Calculated properties

formula & space group & system & functional & remark & result \\
\hline
galena (PbS) & Fm$\bar{3}$m & Rh$_{Pb}$ defect & DD-RSH-CAM & spin-orbit coupling matters here, and is left out; less sure for a partly filled d or f shell; this method missed its lab check & transition level above valence band (+1/0) 0.21 eV; transition level below conduction band (+1/0) 0.37 eV \\
Ge4SeS3 & P-1 & Cd on Ge's site, an ordered alloy, on the 2i site with 3 S neighbours at a mean 2.44 Å & HSE & - & transition level above valence band (0/-2) 1.29 eV; transition level below conduction band (0/-2) 0.35 eV \\
monoclinic HfO2 & P21/c & vacancy of Hf next to a vacancy of O, on the O site with 3 Hf neighbours at a mean 2.08 Å, net spin 1 μB at charge -1 and 0 μB at charge -2 & r²SCAN & one charge is never the lowest (negative U); this method missed its lab check & transition level above valence band (-1/-2) 0.74 eV; transition level below conduction band (-1/-2) 3.84 eV \\
CuAu-ordered GaAlAs$_{2}$ & - & Co$_{Ga}$ defect, alloy with ordered site occupancies & HSE & may be too deep; less sure for a partly filled d or f shell; this method missed its lab check & transition level above valence band (0/-1) 0.21 eV; transition level below conduction band (0/-1) 1.64 eV \\
diamond (C) & - & Pd$_{C}$ defect, net spin moment: 1 μB for charge +1, 2 μB for charge 0 & HISS & the spin is unsure; this method missed its lab check & transition level above valence band (+1/0) 2.51 eV; transition level below conduction band (+1/0) 3.51 eV \\
cubic AlAs & - & Te$_{As}$-V$_{Al}$, ground-state structure at each charge state q & DD-r2SCAN & the spin is unsure; not checked against measurements & transition level above valence band (0/-1) 0.86 eV; pressure coefficient of the transition level's height above the valence band (0/-1) -16 meV/GPa; pressure coefficient of the transition level's depth below the conduction band (0/-1) -2 meV/GPa \\
cubic BAs & F$\bar{4}$3m & Ba$_{B}$ defect & DD-RSH-CAM & this method missed its lab check & transition level above valence band (0/-1) 0.95 eV; transition level below conduction band (0/-1) 0.84 eV \\
zinc-blende GaP & F$\bar{4}$3m & K$_{Ga}$ defect & G₀W₀@r2SCAN + r2SCAN relaxation energies & not converged with the cell's size; not checked against measurements & transition level above valence band (0/-1) 0.99 eV; transition level above valence band (-1/-2) 1.36 eV \\